TiTa2WN4 (#156) by r2SCAN+D3(BJ)-ATM+SOC → density of states within about 0.4 eV of the Fermi level 0.237 states/eV per atom
Hf4Ir3Cu (#25) by DFT (r2SCAN) → density of states within about 0.4 eV of the Fermi level 0.572 states/eV per atom
Hf2Ta3Nb2C7 (#166), Si_C (next to 3 Nb and 3 Ta), 14.3% Si doping by AM05 → density of states within about 0.4 eV of the Fermi level 0.416 states/eV per atom
SrCo2GeP (#107), neutral Co_i, 25 atoms/cell by DFT (PBEsol) → density of states within about 0.4 eV of the Fermi level 0.637 states/eV per atom
Y4Fe4InGa (#12) by optB86b-vdW → density of states within about 0.4 eV of the Fermi level 0.965 states/eV per atom
A15 V3Sn (Pm-3n), Rh substituting for Sn, 12.5% Rh by r2SCAN+D3(BJ)-ATM → density of states within about 0.4 eV of the Fermi level 1.151 states/eV per atom
Y8NSe3S3 (#166), neutral V_S, 30 atoms/cell by DFT (r2SCAN) → density of states within about 0.4 eV of the Fermi level 0.403 states/eV per atom
Ti5ZnGa2 (#12), Al_Zn, site fraction 1/4 by hybrid DFT (HSE06) → density of states within about 0.4 eV of the Fermi level 0.656 states/eV per atom
Hf2FeIr (#123), Ru_Fe, site fraction 1/8 by r2SCAN+rVV10 → density of states within about 0.4 eV of the Fermi level 0.544 states/eV per atom, spin polarisation near the Fermi level 18.52 %, net spin moment of the cell 6.584 μB, largest spin moment on one atom 1.763 μB
ScV3B8 (#191) by hybrid DFT (HSE06) → density of states within about 0.4 eV of the Fermi level 0.246 states/eV per atom
Nb4Al2CN (#164), Sb_Nb (next to 3 C), 25% Sb doping by DFT (r2SCAN) → density of states within about 0.4 eV of the Fermi level 0.465 states/eV per atom
In2Sb2Te5S (#8) by DFT-LDA → density of states within about 0.4 eV of the Fermi level 0.221 states/eV per atom, energy of mixing from InSbS3 and InSbTe3 in the P3m1 structure 14.91 meV/atom
γ-Ti3O5 (C2/c), Pt substituting for Ti (site 2 of 2), 1 in 12 by hybrid DFT (HSE06) → density of states within about 0.4 eV of the Fermi level 0.267 states/eV per atom
NbWMo2Se8 (#44), neutral V_Se (site 2 of 4), 24 atoms/cell by r2SCAN+rVV10 (remark: doubtful: the cell's symmetry or starting geometry may have kept it from a lower structure) → density of states within about 0.4 eV of the Fermi level 0.337 states/eV per atom
K3Ta2PbO9 (P-3m1), Rb substituting for K (site 1 of 2), 1 in 6 by r2SCAN+SOC → density of states within about 0.4 eV of the Fermi level 0.468 states/eV per atom
Zr2CuTe4 (#141), Li_Cu, site fraction 1/4 by r2SCAN+SOC → density of states within about 0.4 eV of the Fermi level 0.480 states/eV per atom
Mo2ZnO4 (#2), neutral V_Mo (site 2 of 2), 42 atoms/cell by hybrid DFT (HSE06) → density of states within about 0.4 eV of the Fermi level 0.125 states/eV per atom
MgV2O4 (#74), Ag_Mg, site fraction 1/4 by hybrid DFT (HSE06) → density of states within about 0.4 eV of the Fermi level 0.098 states/eV per atom, spin polarisation near the Fermi level 100 %, net spin moment of the cell 15 μB, largest spin moment on one atom 1.704 μB
CaYPd6 (#187) by r2SCAN+SOC → density of states within about 0.4 eV of the Fermi level 0.673 states/eV per atom
NbNi2Si2 (#139), neutral Nb_Si, 25 atoms/cell by hybrid DFT (HSE06) → density of states within about 0.4 eV of the Fermi level 0.316 states/eV per atom
WCoNi (C2) by DFT (r2SCAN) → density of states within about 0.4 eV of the Fermi level 0.876 states/eV per atom
LaRuIn5 (#123) by DFT (PBEsol) → density of states within about 0.4 eV of the Fermi level 0.439 states/eV per atom
HfW3N2 (P4mm), F substituting for N (next to 4 Hf and 2 W), 1 in 8 by DFT (r2SCAN) → density of states within about 0.4 eV of the Fermi level 0.371 states/eV per atom
4H(a)-tantalum diselenide, Ti_Ta (site 2 of 3), site fraction 1/16 by mBEEF (remark: doubtful: the cells may differ in a second way, such as a distortion that only some of them made, so their differences needn't come from the stated change) → density of states within about 0.4 eV of the Fermi level 0.576 states/eV per atom